monoclinic NaPr2OsO6 (sodium praseodymium osmium oxide) in P21/c, monoclinic by HSE06 -> high-frequency dielectric constant 4.40, refractive index 2.10, optical birefringence 0.067, reflectivity below the band gap 0.126, electronic polarisability 16.8 Å³ per formula unit
olivine-type sodium tetrachlorozincate by HSE06 -> high-frequency dielectric constant 2.43, refractive index 1.56, optical birefringence 0.031, reflectivity below the band gap 0.048, electronic polarisability 13.5 Å³ per formula unit
monoclinic Na2Cu2TeO6 in C2/m, monoclinic by HSE06 -> high-frequency dielectric constant 3.31, refractive index 1.82, optical birefringence 0.394, reflectivity below the band gap 0.084, electronic polarisability 14.0 Å³ per formula unit
Ba2Ta6O15(SeO3)2 in C2/m by HSE06 -> high-frequency dielectric constant 3.97, refractive index 1.99, optical birefringence 0.110, reflectivity below the band gap 0.110, electronic polarisability 53.4 Å³ per formula unit
cubic yttrium(III) oxide in Ia-3, cubic by HSE06 -> high-frequency dielectric constant 3.54, refractive index 1.88, optical birefringence 0.000, reflectivity below the band gap 0.094, electronic polarisability 8.17 Å³ per formula unit; vs measured: electronic permittivity 3.7 (from n squared), refractive index 1.92 (average index)
Rb2NbCl6 in I4/mmm by HSE06 -> high-frequency dielectric constant 3.03, refractive index 1.74, optical birefringence 0.022, reflectivity below the band gap 0.073, electronic polarisability 23.8 Å³ per formula unit
rhombohedral tin hexathiohypodiphosphate in R-3, rhombohedral by HSE06 -> high-frequency dielectric constant 7.08, refractive index 2.66, optical birefringence 0.782, reflectivity below the band gap 0.206, electronic polarisability 38.4 Å³ per formula unit; vs measured: Sn2P2S6 (Pc): refractive index 2.8 (single crystal, at 1313 nm)
M-YTaO4 in C2/c by r2SCAN -> high-frequency dielectric constant 4.29, ionic dielectric constant 14.4, refractive index 2.07, optical birefringence 0.119, reflectivity below the band gap 0.122, electronic polarisability 9.19 Å³ per formula unit
cubic CuMg3O4 (copper magnesium oxide) in Pm-3m, cubic by HSE06 -> high-frequency dielectric constant 3.98, refractive index 1.99, optical birefringence 0.000, reflectivity below the band gap 0.110, electronic polarisability 8.81 Å³ per formula unit
orthorhombic InTiF5 (indium titanium fluoride) in Immm, orthorhombic by HSE06 -> high-frequency dielectric constant 2.71, refractive index 1.65, optical birefringence 0.057, reflectivity below the band gap 0.060, electronic polarisability 11.6 Å³ per formula unit
monoclinic C14H14CoN8O2 in P21/c, monoclinic by r2SCAN+rVV10 and HSE06 -> high-frequency dielectric constant 2.97, ionic dielectric constant 1.09, refractive index 1.72, optical birefringence 0.327, reflectivity below the band gap 0.071, electronic polarisability 35.2 Å³ per formula unit
ScCrTeO6 in P-31c by r2SCAN+U and HSE06 -> high-frequency dielectric constant 4.11, ionic dielectric constant 9.56, refractive index 2.03, optical birefringence 0.156, reflectivity below the band gap 0.115, electronic polarisability 12.2 Å³ per formula unit